DFT results

Bi2MgSnO6 (space group R3)
functional: DFT (r2SCAN)
rms displacement along one axis at 298 K (Bi): 0.082 Å
rms displacement along one axis at 298 K (Mg): 0.079 Å
rms displacement along one axis at 298 K (Sn): 0.066 Å
rms displacement along one axis at 298 K (O): 0.088 Å

Zr3FeRu2 (space group P4/mmm)
functional: r²SCAN + SOC
magnetic anisotropy constant: -0.058 MJ/m³
magnetic anisotropy energy: -0.037 meV per magnetic atom

Mn-Fe-Co compound Mn4FeCo3 (space group Immm)
functional: r²SCAN + SOC
orbital moments (spins along a, Fe): 0.049 μB
orbital moments (spins along b, Fe): 0.048 μB

gallium antimonide GaSb, Sb_Ga
functional: DD-RSH-CAM
transition level above valence band (+2/+1): 0.38 eV
transition level below conduction band (+2/+1): 0.60 eV
transition level above valence band (+1/0): 0.67 eV
transition level below conduction band (+1/0): 0.31 eV